Calculated properties

formula; space group; theory; G-modulus [GPa]; E-modulus [GPa]; Poisson's ratio (μ); crystal density [g/cm3]; bulk modulus under hydrostatic loading [GPa]; elastic anisotropy (universal index)
YPdGa₄; #63; DFT-r2SCAN; 43.6; 113; 0.30; 7.29; 94.2; 0.35